{"formula": "Tl4Ru4O13", "sg": "#166", "xc": "r2SCAN", "magnetic moment [μB/atom]": 0.00}
{"formula": "Sc5O2N3", "sg": "#166", "xc": "r2SCAN", "magnetic moment [μB/atom]": 0.00}
{"formula": "CaLaCu4", "sg": "#191", "xc": "r2SCAN", "magnetic moment [μB/atom]": 0.00}
{"formula": "In2GaAlO6", "sg": "#8", "xc": "r2SCAN", "magnetic moment [μB/atom]": 0.00}
{"formula": "Bi8W4Te2O29", "sg": "P1", "xc": "r²SCAN+U", "magnetic moment [μB/atom]": 0.00}
{"formula": "WB2S4", "sg": "#187", "xc": "r²SCAN+rVV10", "magnetic moment [μB/atom]": 0.00}
{"formula": "Mg2ZnN2", "sg": "#139", "xc": "r2SCAN", "magnetic moment [μB/atom]": 0.00}
{"formula": "RbSc21Se30", "sg": "#12", "xc": "r2SCAN", "magnetic moment [μB/atom]": 0.00}